{"formula": "VCoGe", "sg": "F-43m", "xc": "GGA-PBEsol", "modulus of rigidity (Hill average) [GPa]": 95.84, "isotropic Young's modulus in the Voigt–Reuss–Hill (VRH) scheme [GPa]": 247.4, "C11 [GPa]": 318.9, "C12 [GPa]": 135.8, "C44 [GPa]": 98.82}
{"formula": "NaAgGa2S4", "sg": "I-4", "xc": "r²SCAN", "directionally averaged hole effective mass (harmonic mean) [m_0]": 1.820}
{"formula": "B3 ZnO", "xc": "GW (G₀W₀@LDA)", "computed min. direct gap [eV]": 2.271, "observed": "band gap 3.27 eV (zinc blende)"}
{"formula": "MgLu2GeO6", "sg": "R-3", "xc": "GGA-PBEsol", "directionally averaged hole effective mass (harmonic mean) [m_0]": 1.972, "modulus of rigidity (Hill average) [GPa]": 73.38, "isotropic Young's modulus in the Voigt–Reuss–Hill (VRH) scheme [GPa]": 184.5, "C11 [GPa]": 289.9, "C12 [GPa]": 120.0}
{"formula": "InAl3P2Sb2", "sg": "Amm2", "xc": "PET-MAD-S 1.6 (machine-learned potential)", "B0 [GPa]": 60}
{"formula": "Rb2LaYO4", "sg": "P2/m", "xc": "HSE", "mean Rb–neighbor distance (6 nearest neighbors) [angstrom]": 2.960}
{"formula": "Hf2GeAs3", "sg": "P-4m2", "xc": "SevenNet-0 (machine-learned potential)", "B0 [GPa]": 119}
{"formula": "Sr2ZnO3", "sg": "Immm", "xc": "rigid-ion Morse (force field)", "remark": "without LO-TO splitting", "highest phonon wavenumber at q = 0 (without LO–TO splitting) [cm^-1]": 597}